When the reaction Ru(dmpd)2 → C14H21Ru* + H* (by C-H scission; Ru(dmpd)2 = bis(2,4-dimethylpentadienyl)ruthenium) on OH-terminated a-MoO$_{3}$ (4.1 OH/nm²) as a model for molybdenum native oxide (A = 1.46 nm² per cell) is calculated with rev-vdW-DF2//r2SCAN+rVV10 (remark: r2SCAN+rVV10 missed its lab check on barriers; from a constrained structure, not a true saddle; its electronic state is in doubt; one patch of a glass that a learned potential made), the transition-state energy relative to the separated reactants is 0.29 eV. We ran HSE06-D3(BJ)//r2SCAN+rVV10 on the reaction N-H* + WCl5 → N-WCl4* + HCl at a full inhibitor layer of acetic acid (bound by AcOH + NH2* → C2H3O2* + NH3; 4.3 per nm²) on amorphous Si$_{3}$N$_{4}$ film surface with NH$_{2}$ and NH site densities of 4.3 and 4.3 nm⁻², respectively (A = 1.16 nm² per cell) (remark: not checked against measurements; its edge-sharing tetrahedra may be unusually reactive; one patch of a glass that a learned potential made; the slab has a lower form) and found that its transition-state energy relative to the separated reactants is 0.55 eV, its E$_{a}$ from the adsorbed state is 1.60 eV, its change in transition-state energy due to the inhibitor (inhibited − uninhibited, most favorable site on each) is 2.32 eV, its reaction energy before product desorption, relative to the separated reactants is -0.92 eV and its ΔE, separated reactants → separated products is -0.36 eV. When the reaction MoO2Br2 → MoO2Br* + Br* at a full inhibitor layer of butanethiol (bound by BuSH → C4H9S* + ½ H2; 5.6 per nm²), less one molecule per cell, on clean TiN(100) surface (A = 1.78 nm² per cell) is calculated with r2SCAN+rVV10 (remark: not checked against measurements; from a constrained structure, not a true saddle; the inhibitors move aside, over an unknown barrier; the reference layer relaxed to a lower form; the top may be a constrained point on the way into the layer), the transition-state energy relative to the separated reactants is 0.02 eV and the change in transition-state energy due to the inhibitor (inhibited − uninhibited, most favorable site on each) is 4.22 eV. We ran HSE06-D3(BJ)//r2SCAN+rVV10 on the reaction O-[C6H11]* + Ru(EtCp)2 → O-Ru(EtCp)* + [C6H11]EtCp (Ru(EtCp)2 = bis(ethylcyclopentadienyl)ruthenium) at a full inhibitor layer of 3-hexyne (bound by hexyne + H* → C6H11*; 2.7 per nm²), less one molecule per cell, on amorphous TiO$_{2}$ with 4.1×10¹⁴ OH/cm² (A = 1.46 nm² per cell) (remark: not checked against measurements; an unconfirmed saddle; one patch of a glass that a learned potential made) and found that its transition-state energy relative to the separated reactants is 1.52 eV and its E$_{a}$ from the adsorbed state is 2.70 eV. When the reaction [C8H17O3P]H* + RuO4 → [C8H17O3P]ORuO2(OH)* at a full inhibitor layer of octylphosphonic acid (bound by OctPO3H2 + OH* → PC8H18O3* + H2O; 4.1 per nm²), less one molecule per cell, on amorphous SiO$_{2}$ with 4.1×10¹⁴ OH/cm² (A = 1.45 nm² per cell) is calculated with HSE06-D3(BJ)//r2SCAN+rVV10 (remark: not checked against measurements; an unconfirmed saddle; one patch of a glass that a learned potential made; the reference layer relaxed to a lower form; the slab has a lower form), the transition-state energy relative to the separated reactants is 0.71 eV and the E$_{a}$ from the adsorbed state is 1.28 eV. When the reaction [C5H7O2]* + Hf(NMe2)4 → NMe2* + [C5H7O2]Hf(NMe2)3* (Hf(NMe2)4 = tetrakis(dimethylamido)hafnium) at a full inhibitor layer of acetylacetone (enol) (bound by Hacac + OH* → C5H7O2* + H2O; 3.6 per nm²) on amorphous Al$_{2}$O$_{3}$ with 7.2×10¹⁴ OH/cm² (A = 1.11 nm² per cell) is calculated with ωB97M-V//r2SCAN+rVV10 (remark: not checked against measurements; a higher saddle may lie on the way; from a constrained structure, not a true saddle; one patch of a glass that a learned potential made; the slab has a lower form), the transition-state energy relative to the separated reactants is 0.43 eV and the E$_{a}$ from the adsorbed state is 1.28 eV. When the reaction Hf(NMe2)4 → C8H23HfN4* + H* (by C-H scission; Hf(NMe2)4 = tetrakis(dimethylamido)hafnium) at a full inhibitor layer of N,N-dimethylaniline (bound by PhNMe2 → C8H10N* + ½ H2; 1.9 per nm²) on bare Ru(0001) slab (A = 1.57 nm² per cell) is calculated with rev-vdW-DF2//r2SCAN+rVV10 (remark: not checked against measurements; the inhibitors move aside, over an unknown barrier), the transition-state energy relative to the separated reactants is 0.78 eV, the E$_{a}$ from the adsorbed state is 1.55 eV, the change in transition-state energy due to the inhibitor (inhibited − uninhibited, most favorable site on each) is 3.61 eV and the reaction energy before product desorption, relative to the separated reactants is 0.31 eV. We ran rev-vdW-DF2//r2SCAN+rVV10 on the reaction [C4H12NSi]* + Ru(tmm)(CO)3 → [C4H12NSi]Ru(tmm)(CO)2* + CO (Ru(tmm)(CO)3 = tricarbonyl(trimethylenemethane)ruthenium) at a full inhibitor layer of bis(dimethylamino)dimethylsilane (bound by SiMe2(NMe2)2 + H* → SiC4H12N* + C2H7N; 1.4 per nm²) on Cu2O(100) with 5.6 bridging OH per nm² (a model of copper's native oxide) (1.43 nm² cell) (remark: not checked against measurements; an unconfirmed saddle) and found that its transition-state energy relative to the separated reactants is 1.56 eV and its E$_{a}$ from the adsorbed state is 2.06 eV. When the reaction Ru(tmm)(CO)3 → Ru(tmm)(CO)2* + CO* (Ru(tmm)(CO)3 = tricarbonyl(trimethylenemethane)ruthenium) at a full inhibitor layer of aniline (bound by aniline → C6H6N* + ½ H2; 2.6 per nm²) on bare Mo(110) slab (A = 1.54 nm² per cell) is calculated with optB88-vdW//r2SCAN+rVV10 (remark: not checked against measurements; from a constrained structure, not a true saddle; the inhibitors move aside, over an unknown barrier; the top may be a constrained point on the way into the layer), the transition-state energy relative to the separated reactants is 0.86 eV, the E$_{a}$ from the adsorbed state is 1.47 eV and the change in transition-state energy due to the inhibitor (inhibited − uninhibited, most favorable site on each) is 5.36 eV. We ran rev-vdW-DF2//r2SCAN+rVV10 on the reaction [C6H6N]* + Ru(tmm)(CO)3 → [C6H6N]Ru(tmm)(CO)2* + CO (Ru(tmm)(CO)3 = tricarbonyl(trimethylenemethane)ruthenium) at a full inhibitor layer of aniline (bound by aniline + OH* → C6H6N* + H2O; 4.2 per nm²), less one molecule per cell, on amorphous HfO$_{2}$ with 6.7×10¹⁴ OH/cm² (A = 1.19 nm² per cell) (remark: not checked against measurements; from a constrained structure, not a true saddle; one patch of a glass that a learned potential made) and found that its transition-state energy relative to the separated reactants is 2.07 eV and its E$_{a}$ from the adsorbed state is 2.38 eV. When the reaction [C3H8N]* + HfCp(NMe2)3 → NMe2* + [C3H8N]Hf(C5H5)(NMe2)2* (HfCp(NMe2)3 = (cyclopentadienyl)tris(dimethylamido)hafnium) at a full inhibitor layer of trimethylamine (bound by NMe3 → C3H8N* + ½ H2; 3.4 per nm²) on bare W(110) (1.48 nm² cell) is calculated with rev-vdW-DF2//r2SCAN+rVV10 (remark: not checked against measurements; from a constrained structure, not a true saddle), the transition-state energy relative to the separated reactants is 2.77 eV and the E$_{a}$ from the adsorbed state is 3.40 eV. When the reaction P=O + NH3 → P(NH2)-OH of one molecule with one P=O bond in P2O5-SiO2 glass with an atomic ratio Si:P of 8:1 (model composition Si$_{32}$P$_{4}$O$_{74}$) (lowest located in a site search for this bond type) is calculated with rev-vdW-DF2 on r2SCAN+rVV10 geometries (remark: barely checked against measurements; the glass is a bond-switching model; probably about 0.2 eV too low, to judge by coupled cluster on molecules), the saddle-point energy (isolated molecule + pristine glass taken as zero) is 1.09 eV. When the reaction Si-H* + Hf(NMe2)4 → Si-Hf(NMe2)3* + HNMe2 (Hf(NMe2)4 = tetrakis(dimethylamido)hafnium) at a full inhibitor layer of butylphosphonic acid (bound by BuPO3H2 + H* → PC4H10O3* + H2; 5.1 per nm²), less one molecule per cell, on Si(100)-2×1:H, with a single H on every dimer atom (A = 1.18 nm² per cell) is calculated with r2SCAN+rVV10 (remark: not checked against measurements; a structure isn't fully relaxed; a surface atom is drawn up, over an unknown barrier; from a constrained structure, not a true saddle; its electronic state is in doubt; other bonds change too), the transition-state energy relative to the separated reactants is 6.51 eV and the E$_{a}$ from the adsorbed state is 7.18 eV. We ran ωB97M-V//r2SCAN+rVV10 with a CCSD(T) cluster correction on the reaction SiH2(g) + CH3* → CH2(SiH3)* (insertion in a surface bond) at a surface Si atom on otherwise H-covered (0001) surface of 4H-SiC (neighbouring Si atom carrying H, lateral cell area 0.98 nm²) (remark: not checked against measurements; a structure isn't fully relaxed) and found that its transition-state energy relative to the separated reactants is 0.73 eV. We ran rev-vdW-DF2 on r2SCAN+rVV10 geometries on the reaction B-N + H2 → B-H + H-N of one molecule with one B-N bond in H-containing amorphous SiBCN (8 at.% H, simulated as Si$_{28}$B$_{24}$N$_{54}$C$_{8}$H$_{10}$) (at one 1.4 Å bond picked as typical, with the attacked B bonded to 2 N and 1 C, and the leaving N to 1 H, 1 B and 1 Si at angles of 120° and 123° to the bond) (remark: barely checked against measurements; the glass is a bond-switching model; this glass's gap and easiest reactions may be those of defects; probably about 0.2 eV too low, to judge by coupled cluster on molecules; the attacked bond doesn't fully break) and found that its saddle-point energy (isolated molecule + pristine glass taken as zero) is 1.91 eV and its barrier to reaction from the molecule's energetically most favourable state beside the bond is 2.05 eV. When the reaction Si-N + NH3 → Si-NH2 + H-N of one molecule with one Si-N bond in Si$_{4}$O$_{5}$N$_{2}$ with an amorphous structure (one site selected as typical, initial bond length 1.71 Å, attacked Si linked to 1 O and 3 N, leaving-group N to 3 Si at 113° and 119° to the bond being broken) is calculated with r2SCAN+rVV10 (remark: barely checked against measurements; a learned potential made the glass; probably about 0.2 eV too low, to judge by coupled cluster on molecules; the attacked bond doesn't fully break), the saddle-point energy (isolated molecule + pristine glass taken as zero) is 2.01 eV.